Simulation summary

formula & system & theory & length of the developing aluminum–oxygen bond [Å] & Al–O Mayer bond order (forming bond) \\
\hline
transition state of the gas-phase ligand exchange Cu(P(CH3)3)(acac) + Al(CH3)3 → Cu(P(CH3)3)(CH3) + Al(acac)(CH3)2 & singlet path; acac: acetylacetonate & ωB97X-D3(BJ) & 1.82 & 0.96 \\